monoclinic W2MoCrN4 (Cm, #8), neutral N vacancy (VN) (next to 3 Cr and 3 W), pure-element reservoirs, 24-atom supercell
functional: PBEsol
remark: doubtful
formation energy: 0.98 eV

trigonal elemental selenium (Se) (P3121, #152), I substitutional (ISe), 1 out of 27
functional: r2SCAN+D3(BJ)
calculated widest gap near the Fermi level: 0.397 eV
calculated gap between filled and empty levels: 0.000 eV
observed: undoped Se (hexagonal (grey, metallic), P3121): band gap 1.79 eV (300 K)

rhombohedral magnesium silicon nitride (MgSiN2) (R3m, #160), (11-20) slab, thickness t = 6.2 Å
functional: HSE06@PBE
electron affinity: 2.86 eV

trigonal Au3Cu2BiIn2Sn (P3m1, #156)
functional: PBE+D3(BJ)
volume: 21.9 Å³/atom

YTaSe6 (Pm), sheet, 1 layer
functional: PBE+D3(BJ)
calculated band gap: 0.00 eV

(11-20)-oriented rhombohedral GaIn3As4 surface (R3m, #160), thickness t = 10.8 Å
functional: r2SCAN
electron affinity: 4.19 eV

CsTiF3 (Pm-3m), neutral Cs vacancy, 40-atom cell
functional: vdW-DF-cx
net spin moment of the cell: 15 μB
largest spin moment on one atom: 1.640 μB

TlVO3 (Pbcm), (010) surface, 16.4 Å film
functional: PBEsol
electron affinity: 4.26 eV